Simulation summary

Task: estimate the HSE06 result for NiSO₃·6H₂O in R3, #146.
Answer: calculated least direct gap 5.70 eV

Task: estimate the r²SCAN+U result for zinc chromium oxide (Zn₃Cr₃O₈) in R-3m, #166.
Answer: elastic constant (C11) 324 GPa, elastic constant (C12) 138 GPa, elastic constant (C13) 126 GPa, elastic constant (C33) 301 GPa, elastic constant (C44) 51.1 GPa and elastic constant (C14) 14.5 GPa